* Mn6RhIrN (Pmmm): r2SCAN (remark: the magnetic order is undecided) largest atomic magnetic moment 3.76 μ_B, magnetic polarization J 0.00 T, absolute spin polarisation at the Fermi level 0.0 %, energy advantage of parallel spin alignment over the best alternative arrangement -322.2 meV per magnetic atom
* Ba2EuO3 (Cmcm): r2SCAN+rVV10 (remark: the magnetic order is undecided) largest atomic magnetic moment 6.61 μ_B, magnetic polarization J 0.73 T, absolute spin polarisation at the Fermi level 99 %, energy advantage of parallel spin alignment over the best alternative arrangement 3 meV per magnetic atom